Task: estimate the r2SCAN result for Co3Fe2Ge (P-3m1, trigonal).
Answer: E_f -0.2 eV/atom

Task: estimate the PBEsol result for cubic perovskite MoBaO3 (Pm-3m, cubic).
Answer: incompressibility 198 GPa

Q: What does r²SCAN+rVV10 give for a (100) slab of NbIBr2Cl (C2/m, monoclinic)?
A: The surface energy σ is 0.1 J/m².

Task: estimate the r²SCAN+rVV10 result for TlAgPd (P6_3/mmc, hexagonal).
Answer: current spin polarization (I_maj − I_min)/(I_maj + I_min) 0.00 %, √⟨v_F²⟩ 10.70 10⁵ m/s, lowest plasma frequency ωp along any direction 7.12 eV, resistivity scaling figure of merit ρ0 × λ 9.7 10⁻¹⁶ Ω m², resistivity–mean free path product along the most favorable axis 9.4 10⁻¹⁶ Ω m² and ρλ along the worst axis 10.4 10⁻¹⁶ Ω m²